First-principles data

Q: What does DFT-HSE06 give for ordered Sr0.2Ca0.8S (space group C2/m)?
A: The calculated band gap is 3.42 eV.